Computed values

With r²SCAN+rVV10, we obtain for a sheet of CrSe2 a work function φ of 6.05 eV.
With LDA, we obtain for trigonal ZrSnS4 in P3m1 an electron band mass of 0.49 m₀.
Calculations on a two-dimensional crystal of ZrSeTe (bilayer, 0° twist, Se atop Se) with PBE+D3(BJ) yield a lattice constant a of 3.814 Å, a mean nearest-neighbour (NN) spacing of 2.753 Å, a thickness d from the bottommost to the topmost atom of 9.785 Å and a centre-to-centre interlayer spacing of 6.363 Å.
With PBE, we obtain for tetragonal TmFe2Si2 in I4/mmm an E_form of -0.58 eV per atom.
With rSCAN, we obtain for Nb2AsP in Imm2 an E_form of -0.97 eV per atom.
With revPBE, we obtain for tetragonal CoNiSi2Ge2 in P4mm (superlattice with 1/1 periodicity) (remark: doubtful: it includes the strain energy of another functional's geometry) an E_form of -0.25 eV per atom.
Calculations on monoclinic K4BrClI2 in P2_1/m (superlattice with 2/2 periodicity) with PET-OMAD-S+D3(BJ) (machine-learned potential) yield a K0 of 17 GPa.
Calculations on HfZrTi2O8 in P21 (2 + 2 superlattice) with PBEsol yield a D_calc of 6.103 g/cc, a mean nearest-neighbour (NN) spacing of 1.952 Å, a lattice constant a of 5.619 Å, a length of lattice vector b of 5.072 Å, a lattice parameter c of 9.423 Å and a β angle of the conventional unit cell of 90.01 deg.